Calculated properties

| Compound | Case | Method | Remark | Phonon mean free path (below which 10% of the heat is carried) [nm] | Phonon mean free path (below which 50% of the heat is carried) [nm] | Phonon mean free path (below which 90% of the heat is carried) [nm] |
|---|---|---|---|---|---|---|
| zinc blende Ge0.5Si0.5 | ordered model, 300 K, relaxation-time approximation | HSE06 (partly with r2SCAN force constants) + Boltzmann transport (3- and 4-phonon and isotope scattering) | the real, disordered material conducts heat much less well | 78 | 800 | 4500 |
| ZB InP | 300 K, relaxation-time approximation | HSE06 (partly with r2SCAN force constants) + Boltzmann transport (3- and 4-phonon and isotope scattering) | - | 73 | 710 | 5400 |
| zinc blende BP | 300 K, relaxation-time approximation | HSE06 (partly with r2SCAN force constants) + Boltzmann transport (3- and 4-phonon and isotope scattering) | - | 87 | 600 | 6900 |